r²SCAN with a full core hole predicts that an O atom (neighbours In at 2.09 Å (which has 5 O), In at 2.10 Å (5 O), In at 2.15 Å (5 O)) in amorphous In-Ga-Zn oxide (In:Ga:Zn = 3:1:2) (defect-free, quenched sample 6, 1 eV broadening, energy scale calibrated to ZnO's measured peak) (remark: such values missed their lab check; a learned potential made the glass) has an O K-edge XAS peak position (5th of 5 peaks) of 545.7 eV.
r²SCAN with half a core hole predicts that an O atom (neighbours Ga at 1.81 Å (which has 4 O), In at 2.08 Å (5 O), In at 2.26 Å (5 O); 2.54 Å from the defect) at an O vacancy (charge 0; the missing O was bonded to 2 In and 1 Ga; nearest metals Ga at 1.5 Å, In at 1.8 Å, In at 2.3 Å, Ga at 3.4 Å and Ga at 3.4 Å) in a-InGaO (In:Ga = 1:2) (1 eV broadening, energy scale calibrated to ZnO's measured peak) (remark: such values missed their lab check; a learned potential made the glass) has an O K-edge XAS peak position (5th of 5 peaks) of 542.5 eV.
LAK with a full core hole on r²SCAN geometries predicts that an O atom (neighbours Zn at 1.98 Å (which has 4 O), Zn at 1.99 Å (4 O), Zn at 2.00 Å (4 O), In at 2.08 Å (5 O); 2.38 Å from the defect) at an O vacancy (charge +2; the missing O was bonded to 2 In and 2 Zn; nearest metals In at 2.4 Å, Zn at 2.5 Å, Zn at 2.7 Å, In at 2.8 Å and Zn at 2.9 Å) in amorphous In-Zn oxide (In:Zn = 1:2) (1 eV broadening, energy scale calibrated to ZnO's measured peak) (remark: such values missed their lab check; a learned potential made the glass; includes a lasting rearrangement of the glass) has an O K-edge XAS peak position (5th of 5 peaks) of 547.3 eV.
r²SCAN with a full core hole gives an O atom (neighbours In at 2.04 Å (which has 4 O), In at 2.13 Å (5 O), In at 2.16 Å (6 O)) in a-InGaZnO<sub>4</sub> (low density, 5.53 g/cc) (defect-free, quenched sample 7, 1 eV broadening, energy scale calibrated to ZnO's measured peak) (remark: such values missed their lab check; a learned potential made the glass) an O K-edge XAS peak position (5th of 6 peaks) of 543.3 eV and an O K-edge XAS peak position (6th of 6 peaks) of 546.5 eV.